Calculated properties

tetragonal AsS3Y4 in I4/mmm by r2SCAN+SOC -> volume 22.0 Å³/atom